Calculated properties

CrB-type scandium monosilicide (010) (No. 63) by RPBE → RPBE molecular adsorption energy of N2 -0.32 eV
tetragonal Mn3FeAl4 (104) (No. 123) by RPBE → RPBE molecular adsorption energy of N2 -0.25 eV
ScTi3N4 (R-3m), (01-18) surface by RPBE → RPBE molecular adsorption energy of N2 -0.08 eV
Ca3Ag2Al7 (R-3m), (10-11) surface by RPBE → RPBE molecular adsorption energy of N2 -0.17 eV
orthorhombic Sr2NiGe3 (111) (No. 69) by RPBE → RPBE molecular adsorption energy of N2 -0.11 eV
hexagonal CePd2In (11-20) (No. 194) by RPBE → RPBE molecular adsorption energy of N2 -0.09 eV
cubic Y12Ni6Bi (100) (No. 204) by RPBE → RPBE molecular adsorption energy of N2 -2.40 eV
Zr2InC MAX phase (0001) by RPBE → RPBE molecular adsorption energy of N2 -2.09 eV
Pr3CuSi2 (Pnma), (101) surface by RPBE → RPBE molecular adsorption energy of N2 -1.56 eV
YZr3N4 (R-3m), (01-18) surface by RPBE → RPBE molecular adsorption energy of N2 -0.19 eV
rhombohedral MgTi3Ni4 (0001) (No. 166) by RPBE → RPBE molecular adsorption energy of N2 -1.43 eV
tetragonal Tb5ZnS4 (310) (No. 87) by RPBE → RPBE molecular adsorption energy of N2 -0.62 eV
Tb4RuGa12 (Im-3m), (111) surface by RPBE → RPBE molecular adsorption energy of N2 -0.86 eV
tetragonal CaIrAl4Si2 (001) (No. 123) by RPBE → RPBE molecular adsorption energy of N2 -0.16 eV
rhombohedral Ca2Rh3Si (0001) (No. 166) by RPBE → RPBE molecular adsorption energy of N2 -0.36 eV
YbIrSb (Pnma), (210) surface by RPBE → RPBE molecular adsorption energy of N2 -0.34 eV
tetragonal Y4GeSe3 (100) (No. 139) by RPBE → RPBE molecular adsorption energy of N2 -0.24 eV
orthorhombic Zr4GaN2 (130) (No. 63) by RPBE → RPBE molecular adsorption energy of N2 -1.71 eV
tetragonal Hf4GaSi (211) (No. 124) by RPBE → RPBE molecular adsorption energy of N2 -3.19 eV
triclinic Ni7PdSi8 (-111) (No. 2) by RPBE → RPBE molecular adsorption energy of N2 -0.20 eV
tetragonal Hf4NbN4 (001) (No. 87) by RPBE → RPBE molecular adsorption energy of N2 -1.42 eV
Zr10ReSb5 (I422), (110) surface by RPBE → RPBE molecular adsorption energy of N2 -3.17 eV
orthorhombic ThCo2Ni3 (010) (No. 65) by RPBE → RPBE molecular adsorption energy of N2 -0.92 eV
TmPdSn (Pnma), (101) surface by RPBE → RPBE molecular adsorption energy of N2 -0.30 eV